Relaxed structures from a DFT study of the ligand transfer F* + AlH(CH3)2 → H* + AlF(CH3)2, which hands H to a top Al atom (originally bonded to 2 O and 2 F) on fluorinated α-Al2O3(0001), with 10.2 F per nm²

They can include metastable forms and reference structures, such as a clean host or a free molecule. Learned potentials proposed many of the starting structures, and made any amorphous part.

A slab (Al56F27HO70), relaxed in r2SCAN+rVV10 with the first 42 atoms held:
154
Lattice="12.5758 0 0 -6.2879 10.891 0 0 0 27.5" pbc="T T F"
F 8.126 1.446 6.001
F 3.639 3.002 6.001
F -0.848 4.56 6
F 7.23 6.113 6.001
F 2.74 7.672 6
F -1.755 9.225 6
F 6.331 10.783 6
Al 0.031 0.167 7.603
Al 8.114 1.724 7.604
Al 3.624 3.28 7.603
Al -0.867 4.836 7.604
Al 7.217 6.391 7.604
Al 2.726 7.947 7.604
Al -1.766 9.503 7.603
F 8.436 0.029 8.319
F 3.944 1.584 8.319
F -0.547 3.14 8.318
F 7.538 4.697 8.318
F 3.046 6.253 8.318
F -1.445 7.808 8.318
F 6.639 9.364 8.318
O 11.106 0.622 8.385
O 1.325 1.072 8.357
O 6.614 2.178 8.385
O 9.409 2.628 8.357
O 2.123 3.734 8.385
O 4.918 4.184 8.357
O -2.368 5.29 8.385
O 0.427 5.74 8.357
O 5.716 6.846 8.385
O -4.065 7.295 8.357
O 1.225 8.402 8.385
O 4.02 8.852 8.357
O -3.267 9.957 8.384
O -0.472 10.407 8.357
Al 5.508 1.033 9.221
Al 1.017 2.589 9.221
Al 9.102 4.145 9.221
Al 4.61 5.701 9.221
Al 0.118 7.257 9.221
Al -4.372 8.813 9.221
Al 3.712 10.369 9.221
Al 2.663 0.47 9.542
Al 10.747 2.026 9.543
Al 6.255 3.581 9.543
Al 1.764 5.137 9.543
Al -2.727 6.693 9.543
Al 5.357 8.249 9.543
Al 0.866 9.805 9.543
O 4.289 0.11 10.467
O 6.813 0.526 10.487
O 9.61 0.9 10.467
O -0.202 1.666 10.468
O 2.322 2.082 10.487
O 5.118 2.456 10.466
O 7.882 3.222 10.468
O 10.406 3.638 10.488
O 0.627 4.012 10.467
O 3.39 4.778 10.468
O 5.915 5.194 10.488
O 8.712 5.567 10.467
O -1.101 6.333 10.468
O 1.423 6.749 10.488
O 4.22 7.124 10.467
O 6.984 7.889 10.468
O -3.068 8.305 10.488
O -0.271 8.678 10.466
O 2.493 9.445 10.468
O 5.017 9.861 10.488
O -4.763 10.235 10.466
Al 0.015 0.01 11.295
Al 8.098 1.566 11.296
Al 3.608 3.122 11.296
Al -0.884 4.677 11.295
Al 7.201 6.233 11.296
Al 2.709 7.789 11.296
Al -1.782 9.346 11.295
Al 5.375 1.031 11.823
Al 0.885 2.586 11.821
Al 8.967 4.141 11.821
Al 4.477 5.698 11.82
Al -0.014 7.254 11.82
Al -4.505 8.81 11.82
Al 3.579 10.366 11.82
O 11.153 0.515 12.629
O 3.863 1.697 12.648
O 6.662 2.071 12.626
O 9.186 2.486 12.65
O 2.17 3.627 12.63
O 4.694 4.044 12.648
O -2.322 5.182 12.63
O 0.204 5.597 12.65
O 5.763 6.739 12.63
O 8.288 7.153 12.65
O 1.271 8.295 12.628
O -3.22 9.85 12.627
O -0.695 10.263 12.646
O 8.356 0.139 12.651
O 1.102 0.93 12.65
O -0.626 3.251 12.652
O 7.456 4.806 12.654
O 2.966 6.363 12.652
O -1.525 7.918 12.651
O 3.797 8.709 12.65
O 6.559 9.475 12.651
Al 2.732 0.571 13.581
Al 10.81 2.126 13.578
Al 6.316 3.678 13.585
Al 1.83 5.237 13.58
Al -2.662 6.794 13.579
Al 5.424 8.35 13.578
Al 0.929 9.908 13.58
Al 12.459 0.007 13.889
Al 7.961 1.56 13.891
Al 3.48 3.117 13.891
Al -1.015 4.673 13.89
Al 7.068 6.229 13.89
Al 2.576 7.786 13.889
Al -1.914 9.345 13.889
O 6.854 0.42 14.732
O 2.368 1.978 14.734
O 10.452 3.533 14.734
O 5.96 5.091 14.736
O 1.468 6.645 14.734
O -3.022 8.202 14.732
O 5.063 9.756 14.734
F 9.533 1.012 14.803
O -0.425 1.522 14.761
F 5.044 2.578 14.796
O 7.661 3.077 14.764
F 0.549 4.124 14.808
O 3.168 4.634 14.762
F 8.635 5.68 14.807
O -1.322 6.189 14.762
F 4.141 7.237 14.807
O 6.763 7.746 14.762
F -0.348 8.793 14.802
O 2.271 9.3 14.763
F -4.841 10.349 14.805
O -2.217 10.86 14.759
Al 0.867 2.428 15.514
Al 8.953 3.985 15.515
Al 4.459 5.544 15.514
Al -0.032 7.1 15.514
Al -4.521 8.655 15.513
Al 3.562 10.209 15.515
Al 5.361 0.858 15.572
H 5.346 1.097 17.107
F 0.859 2.674 17.124
F 8.932 4.238 17.123
F 4.443 5.813 17.12
F -0.053 7.375 17.118
F -4.53 8.927 17.119
F 3.539 10.487 17.119

A slab (Al57C2F28H7O70), relaxed in r2SCAN+rVV10 with the first 42 atoms held:
164
Lattice="12.5758 0 0 -6.2879 10.891 0 0 0 27.5" pbc="T T F"
F 8.126 1.446 6.001
F 3.639 3.002 6.001
F -0.848 4.56 6
F 7.23 6.113 6.001
F 2.74 7.672 6
F -1.755 9.225 6
F 6.331 10.783 6
Al 0.031 0.167 7.603
Al 8.114 1.724 7.604
Al 3.624 3.28 7.603
Al -0.867 4.836 7.604
Al 7.217 6.391 7.604
Al 2.726 7.947 7.604
Al -1.766 9.503 7.603
F 8.436 0.029 8.319
F 3.944 1.584 8.319
F -0.547 3.14 8.318
F 7.538 4.697 8.318
F 3.046 6.253 8.318
F -1.445 7.808 8.318
F 6.639 9.364 8.318
O 11.106 0.622 8.385
O 1.325 1.072 8.357
O 6.614 2.178 8.385
O 9.409 2.628 8.357
O 2.123 3.734 8.385
O 4.918 4.184 8.357
O -2.368 5.29 8.385
O 0.427 5.74 8.357
O 5.716 6.846 8.385
O -4.065 7.295 8.357
O 1.225 8.402 8.385
O 4.02 8.852 8.357
O -3.267 9.957 8.384
O -0.472 10.407 8.357
Al 5.508 1.033 9.221
Al 1.017 2.589 9.221
Al 9.102 4.145 9.221
Al 4.61 5.701 9.221
Al 0.118 7.257 9.221
Al -4.372 8.813 9.221
Al 3.712 10.369 9.221
Al 2.662 0.47 9.543
Al 10.747 2.025 9.542
Al 6.256 3.581 9.542
Al 1.764 5.137 9.543
Al -2.727 6.693 9.542
Al 5.358 8.25 9.542
Al 0.867 9.806 9.542
O 4.288 0.111 10.468
O 6.811 0.527 10.485
O 9.611 0.9 10.464
O -0.201 1.667 10.467
O 2.321 2.082 10.488
O 5.118 2.457 10.467
O 7.881 3.224 10.464
O 10.407 3.639 10.486
O 0.627 4.012 10.47
O 3.39 4.778 10.468
O 5.915 5.194 10.489
O 8.712 5.568 10.468
O -1.101 6.332 10.47
O 1.423 6.749 10.489
O 4.221 7.124 10.468
O 6.985 7.889 10.469
O -3.067 8.305 10.489
O -0.271 8.679 10.467
O 2.493 9.443 10.466
O 5.018 9.859 10.487
O -4.763 10.235 10.468
Al 0.012 0.011 11.295
Al 8.099 1.567 11.295
Al 3.607 3.121 11.295
Al -0.885 4.675 11.298
Al 7.201 6.233 11.295
Al 2.71 7.79 11.293
Al -1.781 9.347 11.293
Al 5.379 1.032 11.822
Al 0.88 2.586 11.825
Al 8.968 4.141 11.819
Al 4.479 5.699 11.82
Al -0.013 7.253 11.819
Al -4.505 8.81 11.82
Al 3.58 10.368 11.822
O 8.349 0.139 12.631
O 11.164 0.512 12.616
O 3.865 1.698 12.65
O 6.664 2.07 12.628
O 9.184 2.492 12.639
O 2.169 3.627 12.633
O -2.322 5.182 12.632
O 2.965 6.365 12.649
O 5.765 6.739 12.629
O 1.271 8.296 12.629
O -3.219 9.849 12.629
O -0.695 10.264 12.647
O 1.107 0.93 12.652
O -0.632 3.246 12.66
O 4.695 4.044 12.65
O 7.458 4.807 12.654
O 0.204 5.596 12.653
O 8.29 7.153 12.653
O -1.523 7.918 12.653
O 3.797 8.712 12.655
O 6.563 9.473 12.655
Al 2.734 0.573 13.579
Al 10.792 2.107 13.598
Al 6.322 3.673 13.582
Al 1.832 5.24 13.575
Al -2.659 6.793 13.577
Al 5.425 8.352 13.581
Al 0.936 9.916 13.572
Al 12.457 0.012 13.886
Al 7.982 1.553 13.892
Al 3.482 3.12 13.89
Al -1.018 4.665 13.89
Al 7.07 6.226 13.888
Al 2.574 7.793 13.887
Al -1.911 9.346 13.887
O 6.858 0.422 14.73
F 9.559 1.011 14.714
O 2.374 1.98 14.739
O 10.452 3.534 14.743
O 5.963 5.087 14.736
O 1.472 6.646 14.735
O -3.018 8.2 14.736
O 5.075 9.767 14.743
O -0.418 1.522 14.765
F 5.043 2.576 14.801
O 7.661 3.072 14.764
F 0.549 4.125 14.82
O 3.169 4.637 14.763
F 8.633 5.677 14.819
O -1.322 6.185 14.765
F 4.149 7.23 14.785
O 6.763 7.741 14.765
F -0.352 8.791 14.81
O 2.263 9.314 14.759
F -4.837 10.348 14.809
O -2.216 10.859 14.76
Al 0.87 2.43 15.509
Al 8.95 3.977 15.515
Al 4.462 5.549 15.508
Al -0.031 7.101 15.505
Al -4.521 8.656 15.503
Al 5.366 0.862 15.56
Al 3.59 10.062 15.628
F 3.777 8.838 16.947
F 9.72 0.237 17.022
H 5.362 1.081 17.101
F 0.848 2.653 17.127
F 8.927 4.202 17.131
F 4.456 5.785 17.123
F -0.038 7.382 17.114
F -4.544 8.915 17.116
Al 3.629 9.896 18.449
H 1.159 9.238 18.524
H 6.173 9.718 18.641
H 11.897 0.389 19.219
C 1.876 9.676 19.224
C 5.376 10.21 19.205
H 1.468 10.638 19.549
H 1.892 9.029 20.104
H 5.45 9.858 20.236
